DFT results

- Al<sub>4</sub>NP<sub>2</sub>Sb (P3m1): HSE06 theoretical band gap 0.00 eV
- ordered Mg<sub>0.2</sub>Zn<sub>0.8</sub>O (I-4m2): MS-PBEl energy of formation -1.58 eV/atom
- BeCdSSe (P3m1): MACE-MPA-0 (machine-learned potential) energy of formation -0.58 eV/atom
- GeTa<sub>2</sub> (I4/mmm): r2SCAN phonon-limited resistivity at 300 K 18.4 μΩ cm; vs experimental value: GeTa2 (phase not stated): resistivity = 330 μΩ cm (298 K)
- Cd<sub>2</sub>HgTe<sub>4</sub>Zn (P3m1), +4.5% shear strain between [0001] and [11-20]: TASK theoretical band gap 1.11 eV
- IrPt<sub>10</sub>Rh (C2/m), +4.5% biaxial strain in the (001) plane: HSE12 density of states within about 0.4 eV of the Fermi level 0.922 states/eV per atom, mean in-plane stress, positive in tension 4.040 GPa
- CsF<sub>6</sub>TlZr (P312): PET-MAD-S 1.6 (machine-learned potential) energy of formation -3.41 eV/atom
- zinc-blende BeS, -1% biaxial strain in the (111) plane: GAM energy relative to the unstrained cell 2.284 meV/atom, mean in-plane stress, positive in tension -2.231 GPa
- Al<sub>3</sub>Mg<sub>3</sub>RhSi<sub>2</sub> (P-62m): PBEsol energy of formation -0.35 eV/atom
- SnSrTe<sub>2</sub> (Cm): HSE06 theoretical smallest direct gap 1.063 eV
- Hg<sub>3</sub>MgSSe<sub>2</sub>Te (Cm), -1.2% biaxial strain in the (100) plane: PBEsol0 theoretical band gap 1.35 eV
- Cu<sub>3</sub>In<sub>2</sub>Mg (P-3m1): PBEsol (remark: without LO-TO splitting) top optical phonon 250 cm-1